When GaAgFr2F6 in Fm-3m (+1.5% biaxial strain in the (111) plane) is calculated with r²SCAN, the V/N is 17.9 A^3/atom.

We ran HSE on Cd3S2Te in I-4m2 and found that its maximum phonon frequency at Γ (simulation cell) is 274.8 cm⁻¹.

We ran GGA-PBEsol on SnPtSc in F-43m and found that its density of electronic states g(E) within roughly 0.2 eV on either side of the Fermi level is 0.898 states/eV per atom, its average Fermi velocity is 3.514 10⁵ m/s, its G_VRH is 42.28 GPa, its Young's modulus (Voigt–Reuss–Hill average) is 113.5 GPa, its C11 is 179.0 GPa and its C12 is 90.16 GPa.

When BAl2As3 in P3m1 is calculated with GGA-PBEsol, the V/N is 19.8 A^3/atom.

When SnGe2Te6 in C2/c is calculated with r²SCAN, the average nearest-neighbor distance at the 2-coordinate Te site is 2.668 Å.

When GaIn4P4As in I-4m2 (at 2 GPa) is calculated with r²SCAN, the calculated smallest valence-to-conduction band gap at the same k-point is 1.031 eV.

We ran PET-OMAD-S (machine-learned potential) on Pb7CdTe8 in Pmmm and found that its V/N is 32.6 A^3/atom.

We ran MACE-MPA-0 (machine-learned potential) on Sn2Ca4TeSe5 in C2/m (remark: without LO-TO splitting) and found that its highest optical phonon frequency at Γ is 238 cm⁻¹.